* cubic CaLaAuIn [F4̄3m]: DFT-r2SCAN volumetric mass density 7.394 g/cm³, ⟨dNN⟩ 3.296 Å, lattice parameter a 7.611 Å, mean distance d_avg of the 8 nearest atoms from the In site 3.296 Å
* tetragonal CuTlGeS₄ [I4̄]: DFT (LDA) hole eff. mass (directional harmonic avg.) 0.267 m_e
* triclinic Bi₂Sb₄As₃Se₃ [P1̄]: HSE12 near-Fermi-level density of states (DOS, window half-width ≈ 0.4 eV) 0.342 states/eV per atom
* HP-LaPdSn, +3% uniaxial strain parallel to [112̄0]: TM calculated electronic band gap 0.00 eV
* orthorhombic InGa₃N₄ [Pmm2], at a pressure of 4 GPa: DFT-r2SCAN mean atomic volume 12.1 Å3/atom
* tetragonal Mg₃CdS₄ [P4̄m2]: PBE0-1/3 mean atomic volume 23.2 Å3/atom
* In2GeTe [I-42d], +1.6% biaxial strain in the (001) plane: mBJ calculated electronic band gap 0.36 eV
* orthorhombic Zn₄GaAl [Pmmm]: DFT-HSE06 near-Fermi-level density of states (DOS, window half-width ≈ 0.2 eV) 0.241 states/eV per atom
* trigonal HfSiC₂ [P3m1]: DFT-r2SCAN lattice parameter a 3.365 Å, length of lattice vector c 5.339 Å, volumetric mass density 7.314 g/cm³, ⟨dNN⟩ 1.946 Å, minimum distance from Hf to its nearest neighbors 2.077 Å, distance from Hf to its farthest first-shell neighbor 2.231 Å
* tetragonal AcAgOSe [P4/nmm], ε_biax = +1.5% in the (110) plane, all other strains zero: DFT-HSE06 calculated Eg^dir 1.887 eV
* orthorhombic SnSi₂O₆ [Ima2]: HISS mean atomic volume 15.6 Å3/atom
* tetragonal Ag₃Te₂ [P4mm]: AM05 formation energy -0.02 eV atom⁻¹
* trigonal SrCaAu₂Sn₂ [P3̄m1]: r²SCAN+D3(BJ)-ATM+SOC calculated electronic band gap 0.00 eV
* orthorhombic SrZnHgAl₂ [Cmcm]: DFT-PBEsol longitudinal acoustic velocity (polycrystalline average) 4.215 km/s, vt (polycrystal) 2.425 km/s, Debye temperature (elastic) 288.9 K
* Ag4I3Br [I-42m]: DFT-PBEsol compression modulus 35 GPa
* tetragonal ScGeS [P4/nmm]: rMS-RPBEl mean atomic volume 18.4 Å3/atom